- amorphous In-Ga-Zn oxide (In:Ga:Zn = 1:1:2), O atom (bonded to 2 In and 2 Zn; 2.71 Å from the defect) at an O vacancy holding one H (charge +1; as H on metal; the missing O was bonded to 1 In, 1 Ga and 2 Zn; nearest metals Zn at 1.9 Å, Zn at 1.9 Å, In at 2.3 Å, Ga at 2.9 Å and Ga at 3.6 Å): DFT (r2SCAN) (remark: such values missed their lab check; a learned potential made the glass) quadrupole coupling C_Q of ¹⁷O -1.82 MHz, field-gradient asymmetry η 0.40
- a-InGaZnO4, O atom (bonded to 2 In and 1 Zn at 1.92 to 2.12 Å), quenched structure 4, no defects: LAK on r2SCAN geometries (remark: such values missed their lab check; a learned potential made the glass) quadrupole coupling C_Q of ¹⁷O 4.51 MHz
- amorphous In-Ga-Zn oxide (In:Ga:Zn = 2:3:1), O atom (bonded to 3 Ga; 2.69 Å from the defect) at an O vacancy holding one H (charge -1; as H on metal; the missing O was bonded to 1 In and 2 Ga; nearest metals Ga at 2.0 Å, In at 2.1 Å, Ga at 2.2 Å, Ga at 2.6 Å and Ga at 3.4 Å): DFT (r2SCAN) (remark: such values missed their lab check; a learned potential made the glass; it may ionize in a larger cell; metals trap two of the electrons, and in HSE06 such forms are almost never as stable as charge +1) quadrupole coupling C_Q of ¹⁷O 5.20 MHz, field-gradient asymmetry η 0.61
- amorphous indium gallium zinc oxide with an atomic ratio of In:Ga:Zn = 10:1:1, O atom (bonded to 4 In at 2.14 to 2.23 Å), quenched structure 1, no defects: HSE06 on r2SCAN geometries (remark: such values missed their lab check; a learned potential made the glass) quadrupole coupling C_Q of ¹⁷O 2.21 MHz
- amorphous indium gallium zinc oxide with an atomic ratio of In:Ga:Zn = 4:1:1, O atom (of a hydroxyl; neighbours In at 2.07 Å (which has 6 O), In at 2.21 Å (4 O), In at 2.54 Å (7 O); H at 0.973 Å; 0.97 Å from the defect) at interstitial H (charge -1; as a hydroxyl; nearest metals In at 2.4 Å, In at 2.5 Å, In at 2.8 Å, In at 2.9 Å and In at 2.9 Å): LAK on r2SCAN geometries (remark: such values missed their lab check; a learned potential made the glass; it may ionize in a larger cell; metals trap two of the electrons, and in HSE06 such forms are almost never as stable as charge +1; includes a lasting rearrangement of the glass; the sign means little, as η is near 1) quadrupole coupling C_Q of ¹⁷O -6.47 MHz, field-gradient asymmetry η 0.80
- amorphous indium gallium zinc oxide with an atomic ratio of In:Ga:Zn = 1:3:6, O atom (bonded to 1 Ga and 2 Zn; 3.47 Å from the defect) at an O vacancy holding one H (charge -1; as H on metal; the missing O was bonded to 2 Ga and 2 Zn; nearest metals Ga at 1.3 Å, Zn at 1.8 Å, Zn at 2.0 Å, Zn at 3.1 Å and Ga at 3.6 Å): LAK on r2SCAN geometries (remark: such values missed their lab check; a learned potential made the glass; metals trap two of the electrons, and in HSE06 such forms are almost never as stable as charge +1; includes a lasting rearrangement of the glass; the sign means little, as η is near 1) quadrupole coupling C_Q of ¹⁷O 3.52 MHz
- amorphous indium gallium zinc oxide with an atomic ratio of In:Ga:Zn = 2:1:1, O atom (bonded to 2 In and 2 Zn at 1.98 to 2.23 Å), quenched structure 2, no defects: LAK on r2SCAN geometries (remark: such values missed their lab check; a learned potential made the glass) quadrupole coupling C_Q of ¹⁷O -1.78 MHz
- amorphous indium gallium zinc oxide with an atomic ratio of In:Ga:Zn = 5:1:6, O atom (bonded to 2 In and 2 Zn at 1.96 to 2.12 Å), quenched structure 3, no defects: LAK on r2SCAN geometries (remark: such values missed their lab check; a learned potential made the glass) quadrupole coupling C_Q of ¹⁷O 3.22 MHz
- amorphous In-Zn oxide (In:Zn = 5:1), O atom (bonded to 3 In and 1 Zn; 3.75 Å from the defect) at interstitial H (charge +1; as a hydroxyl; nearest metals Zn at 2.2 Å, In at 2.5 Å, In at 2.5 Å, Zn at 2.7 Å and In at 2.8 Å): DFT (r2SCAN) (remark: such values missed their lab check; a learned potential made the glass) quadrupole coupling C_Q of ¹⁷O 1.81 MHz, field-gradient asymmetry η 0.81
- amorphous indium gallium zinc oxide with an atomic ratio of In:Ga:Zn = 3:2:1, O atom (bonded to 3 In and 1 Zn at 2.07 to 2.25 Å), quenched structure 2, no defects: HSE06 on r2SCAN geometries (remark: such values missed their lab check; a learned potential made the glass) quadrupole coupling C_Q of ¹⁷O -2.67 MHz
- amorphous InZnO_x (In/Zn = 1/1), O atom (bonded to 2 In and 2 Zn at 2.03 to 2.22 Å), quenched structure 4, no defects: HSE06 on r2SCAN geometries (remark: such values missed their lab check; a learned potential made the glass) quadrupole coupling C_Q of ¹⁷O 2.00 MHz
- amorphous indium gallium zinc oxide with an atomic ratio of In:Ga:Zn = 5:1:3, O atom (neighbours Ga at 1.88 Å (which has 5 O), Zn at 1.90 Å (3 O), In at 2.22 Å (6 O), In at 2.51 Å (6 O); 3.14 Å from the defect) at an O vacancy holding one H (charge +1; as H on metal; the missing O was bonded to 1 Ga and 2 Zn; nearest metals Ga at 1.8 Å, Zn at 2.0 Å, Zn at 2.3 Å, Zn at 2.9 Å and Zn at 3.2 Å): HSE06 on r2SCAN geometries (remark: such values missed their lab check; a learned potential made the glass) quadrupole coupling C_Q of ¹⁷O 3.15 MHz, field-gradient asymmetry η 0.24
- a-In2O3, O atom (bonded to 4 In at 2.10 to 2.30 Å), quenched structure 1, no defects: r2SCAN with semicore states (remark: such values missed their lab check; a learned potential made the glass) quadrupole coupling C_Q of ¹⁷O 3.24 MHz
- amorphous indium gallium zinc oxide with an atomic ratio of In:Ga:Zn = 1:3:2, O atom (bonded to 2 In, 1 Ga and 1 Zn; 2.94 Å from the defect) at an O vacancy holding one H (charge +1; as H on metal; the missing O was bonded to 1 In, 1 Ga and 2 Zn; nearest metals Ga at 1.8 Å, Zn at 1.9 Å, In at 2.4 Å, Zn at 2.6 Å and Ga at 3.6 Å): DFT (r2SCAN) (remark: such values missed their lab check; a learned potential made the glass; the sign means little, as η is near 1) quadrupole coupling C_Q of ¹⁷O -2.95 MHz, field-gradient asymmetry η 0.91
- amorphous InGaO_x (In/Ga = 2/1), O atom (bonded to 3 In and 1 Ga at 1.88 to 2.26 Å), quenched structure 2, no defects: DFT (r2SCAN) (remark: such values missed their lab check; a learned potential made the glass) quadrupole coupling C_Q of ¹⁷O -1.94 MHz, field-gradient asymmetry η 0.43
- amorphous indium gallium zinc oxide with an atomic ratio of In:Ga:Zn = 2:1:2, O atom (bonded to 1 In, 1 Ga and 2 Zn; to 1 In and 2 Zn without the defect; 2.63 Å from the defect) at interstitial H (charge -1; as H on metal; nearest metals In at 1.9 Å, In at 2.0 Å, Zn at 3.1 Å, Zn at 3.3 Å and Zn at 3.5 Å): HSE06 on r2SCAN geometries (remark: such values missed their lab check; a learned potential made the glass; usually not the lowest form at this charge; includes a lasting rearrangement of the glass; the sign means little, as η is near 1) quadrupole coupling C_Q of ¹⁷O 1.29 MHz
- amorphous InGaO_x (In/Ga = 3/1), O atom (bonded to 4 In; 2.78 Å from the defect) at an O vacancy (charge +2; the missing O was bonded to 2 In and 1 Ga; nearest metals In at 2.4 Å, In at 2.5 Å, Ga at 3.0 Å, In at 3.2 Å and Ga at 3.4 Å): HSE06 on r2SCAN geometries (remark: such values missed their lab check; a learned potential made the glass) quadrupole coupling C_Q of ¹⁷O -3.15 MHz
- amorphous indium gallium zinc oxide with an atomic ratio of In:Ga:Zn = 1:1:4, O atom (bonded to 1 In, 1 Ga and 2 Zn; 2.87 Å from the defect) at an O vacancy (charge 0; the missing O was bonded to 1 In, 1 Ga and 1 Zn; nearest metals In at 1.1 Å, Zn at 1.8 Å, Ga at 2.9 Å, Zn at 3.1 Å and Zn at 3.3 Å): LAK on r2SCAN geometries (remark: such values missed their lab check; a learned potential made the glass) quadrupole coupling C_Q of ¹⁷O 3.25 MHz
- amorphous InGaO_x (In/Ga = 1/1), O atom (bonded to 2 In and 2 Ga at 1.90 to 2.39 Å), quenched structure 2, no defects: DFT (r2SCAN) (remark: such values missed their lab check; a learned potential made the glass) quadrupole coupling C_Q of ¹⁷O 3.45 MHz, field-gradient asymmetry η 0.25
- amorphous indium gallium zinc oxide with an atomic ratio of In:Ga:Zn = 3:1:1, O atom (bonded to 1 In and 2 Ga; 2.94 Å from the defect) at an O vacancy holding one H (charge +1; as H on metal; the missing O was bonded to 3 In; nearest metals In at 2.0 Å, In at 2.1 Å, In at 2.2 Å, In at 3.2 Å and Ga at 3.6 Å): DFT (r2SCAN) (remark: such values missed their lab check; a learned potential made the glass) quadrupole coupling C_Q of ¹⁷O 4.28 MHz, field-gradient asymmetry η 0.42
- amorphous indium gallium zinc oxide with an atomic ratio of In:Ga:Zn = 2:1:3, O atom (bonded to 2 In and 2 Zn; 3.81 Å from the defect) at interstitial H (charge +1; as a hydroxyl; nearest metals Zn at 2.3 Å, Zn at 2.3 Å, Zn at 2.7 Å, Zn at 2.7 Å and Ga at 2.8 Å): DFT (r2SCAN) (remark: such values missed their lab check; a learned potential made the glass) quadrupole coupling C_Q of ¹⁷O -1.37 MHz, field-gradient asymmetry η 0.76
- amorphous GaZnO_x (Ga/Zn = 1/2), O atom (bonded to 1 Ga and 3 Zn at 1.92 to 2.39 Å), quenched structure 1, no defects: DFT (r2SCAN) (remark: such values missed their lab check; a learned potential made the glass) quadrupole coupling C_Q of ¹⁷O -3.01 MHz, field-gradient asymmetry η 0.59
- amorphous InZnO_x (In/Zn = 1/5), O atom (bonded to 4 Zn; 2.79 Å from the defect) at an O vacancy (charge 0; the missing O was bonded to 1 In and 3 Zn; nearest metals Zn at 1.6 Å, Zn at 1.7 Å, In at 2.2 Å, Zn at 2.6 Å and Zn at 3.1 Å): LAK on r2SCAN geometries (remark: such values missed their lab check; a learned potential made the glass) quadrupole coupling C_Q of ¹⁷O 1.46 MHz
- amorphous GaZnO_x (Ga/Zn = 1/1), O atom (bonded to 1 Ga and 2 Zn; 3.68 Å from the defect) at an O vacancy holding two H (charge 0; as two H on metals; the missing O was bonded to 2 Ga and 1 Zn; nearest metals Ga at 1.8 Å, Zn at 1.9 Å, Ga at 2.2 Å, Zn at 3.2 Å and Ga at 3.2 Å): DFT (r2SCAN) (remark: such values missed their lab check; a learned potential made the glass) quadrupole coupling C_Q of ¹⁷O 5.45 MHz, field-gradient asymmetry η 0.54
- amorphous indium gallium zinc oxide with an atomic ratio of In:Ga:Zn = 2:2:1, O atom (bonded to 3 Ga at 1.87 to 1.90 Å), quenched structure 2, no defects: r2SCAN with semicore states (remark: such values missed their lab check; a learned potential made the glass) quadrupole coupling C_Q of ¹⁷O 5.80 MHz